First-principles data

[rev-vdW-DF2] the reaction Rh(C2H4)2(Cp)* + O* → Rh(C2H4)2* + cyclo[CH(O)CHCHCHCH]* on Rh(100) (remark: the saddle is only one stage's, and another may be higher; DFT didn't follow the whole path): breaking Rh-C bond distance at the TS = 2.16 Å, length of the forming C-O bond in the transition state = 1.94 Å, ν_imag of the transition state (magnitude, slab frozen) = 448 1/cm, q_Bader(ads) at the TS = -0.95 e, ZPE(TS) − ZPE(reactant state) = -0.06 eV